Computed values

Task: estimate the r2SCAN result for HgMgSe2 (Pmc21) (+3.6% biaxial strain in the (001) plane).
Answer: volume 29.0 Å³ per atom

Task: estimate the r2SCAN result for HfSn2O6 (P-31m) (-1.2% uniaxial strain along [0001]).
Answer: energy relative to the unstrained cell 0.886 meV/atom and uniaxial stress, positive in tension -1.941 GPa

Q: What does PBEsol give for Ca2LaNbO6 (C2/m)?
A: The mean electron mass is 0.88 electron masses.

Task: estimate the r2SCAN result for ZnHg4SSeTe3 (Cm).
Answer: energy of formation -0.29 eV per atom

Task: estimate the evGW@r2SCAN result for Na5PS (P4/mmm).
Answer: computed smallest direct gap 2.346 eV

Q: What does r2SCAN give for MgSe (R3m)?
A: The density is 3.261 g/cm³, the mean distance to the nearest neighbour is 2.574 Å, the lattice constant a is 4.218 Å, the lattice constant c is 51.19 Å and the mean distance from the Mg site to its 4 nearest neighbours is 2.575 Å.
When MgSe (cubic) is measured, the density is 4.2 g/cm³.

Q: What does RPA@r2SCAN give for ZrRuRh2B (P4/mmm)?
A: The energy of formation is -0.64 eV per atom.

Q: What does HSE06 give for K3O4F (I4/mmm)?
A: The bulk modulus is 26 GPa.

Q: What does r2SCAN give for Si2CGe (P3m1) (+0.8% biaxial strain in the (0001) plane)?
A: The lattice constant a is 3.479 Å, the lattice constant c is 5.882 Å, the density is 3.792 g/cm³, the mean distance to the nearest neighbour is 2.045 Å, the shortest distance from C to its first shell of neighbours is 1.917 Å and the longest distance from C to its first shell of neighbours is 2.080 Å.

Task: estimate the PBEsol result for TiSiO4 (Pnc2).
Answer: bulk modulus 263 GPa

Q: What does HISS give for In3Al2GaSb6 (C2/m)?
A: The density of states within about 0.4 eV of the Fermi level is 0.447 states/eV per atom.

Task: estimate the PBEsol+DMFT result for Ca3ZnV2O8 (R-3m).
Answer: computed band gap 0.48 eV